1. the gas-phase reaction SiMe3Cl → SiMe3 + Cl: a collision-limit estimate on PBE0-D3(BJ) (remark: not checked against measurements) upper bound on log10(k∞/s⁻¹) at 200 °C -35.9, upper bound on log10(k∞/s⁻¹) at 300 °C -26.7, upper bound on log10(k∞/s⁻¹) at 400 °C -20.2
2. gas-phase reaction InH3(NH2Me) → InH3 + MeNH2: a collision-limit estimate on CCSD(T)//PBE0-D3(BJ) (remark: not checked against measurements) upper bound on log10(k∞/s⁻¹) at 200 °C 7.5, upper bound on log10(k∞/s⁻¹) at 300 °C 9.0, upper bound on log10(k∞/s⁻¹) at 400 °C 10.1